DFT results

formula, space group, system, method, remark, result
anatase (titanium(IV) oxide), -, "Ti-site Cr, total spin moment of 1 μB in the +1 charge state and 2 μB in the 0 charge state", DFT (r2SCAN), "from an extrapolated curve; such barriers missed their lab check, and real ones can be far lower", "classical thermal barrier for electron capture from the 1D configuration-coordinate model, starting charge state +1 0.09 eV"
c-diindium trioxide, -, "In-site Ir, In sublattice position coordinated by 6 O atoms, mean separation 2.18 Å, total spin magnetization 2 μB (charge state +2), 1 μB (charge state +1)", hybrid DFT (HSE06), "the host also self-traps holes; from an extrapolated curve; such barriers missed their lab check, and real ones can be far lower", classical hole capture barrier at charge +1 from the configuration coordinate diagram 0.09 eV
ordered Hf0.5Zr0.5O2, Pc, "Hf-site Ge, total spin moment of 1 μB in the -1 charge state and 0 μB in the -2 charge state", DFT (r2SCAN), "one charge is never the lowest (negative U); the host also self-traps holes; such barriers missed their lab check, and real ones can be far lower", "classical hole capture barrier at charge -2 from the configuration coordinate diagram 0.84 eV; non-radiative hole-capture barrier by Marcus theory, starting from charge state -2 0.67 eV"
wurtzite ZnO, P63mc, "P on O's site, net spin 0 μB at charge +1 and 1 μB at charge 0", HISS, "one charge is never the lowest (negative U); a lower electronic state was found; one vibration describes it poorly; from an extrapolated curve; such barriers missed their lab check, and real ones can be far lower", classical hole capture barrier at charge 0 from the configuration coordinate diagram 0.08 eV
indium gallium zinc oxide (InGaZnO4), P2/m, "Zn-site Li adjacent to O-site N, ordered cation arrangement, at the O site with 2 Ga and 2 Zn nearest neighbours, mean distance 2.03 Å, net magnetization 0 μB in charge state 0 and 1 μB in charge state -1, metastable structure in charge state 0", hybrid DFT (HSE06), "one charge is never the lowest (negative U); a lower electronic state was found; such barriers missed their lab check, and real ones can be far lower", "classical thermal barrier for electron capture from the 1D configuration-coordinate model, starting charge state 0 0.99 eV; Marcus barrier for conduction-band electron capture by the 0 charge state 1.48 eV; classical hole capture barrier at charge -1 from the configuration coordinate diagram 0.06 eV; non-radiative hole-capture barrier by Marcus theory, starting from charge state -1 0.07 eV"
zirconium(IV) silicate (ZrSiO4), I41/amd, "Zr-site Y, total spin moment of 1 μB in the 0 charge state and 0 μB in the -1 charge state", HISS, "the carrier changes its orbital on the way; from an extrapolated curve; such barriers missed their lab check, and real ones can be far lower", "classical hole capture barrier at charge -1 from the configuration coordinate diagram 0.11 eV; non-radiative hole-capture barrier by Marcus theory, starting from charge state -1 0.13 eV"
monoclinic zirconium(IV) oxide, P21/c, "Zr-site Ni, total spin moment of 2 μB in the 0 charge state and 1 μB in the -1 charge state", hybrid DFT (HSE06), "the same atoms are lower as another defect; from an extrapolated curve; such barriers missed their lab check, and real ones can be far lower", "classical thermal barrier for electron capture from the 1D configuration-coordinate model, starting charge state 0 1.89 eV; Marcus barrier for conduction-band electron capture by the 0 charge state 1.68 eV"
monoclinic hafnium(IV) oxide, -, "Hf-site Al adjacent to Hf-site Al, total spin moment of 2 μB in the +2 charge state and 1 μB in the +1 charge state", HISS, "the same atoms are lower as another defect; the host also self-traps holes; from an extrapolated curve; such barriers missed their lab check, and real ones can be far lower", "classical hole capture barrier at charge +1 from the configuration coordinate diagram 0.09 eV; non-radiative hole-capture barrier by Marcus theory, starting from charge state +1 0.08 eV"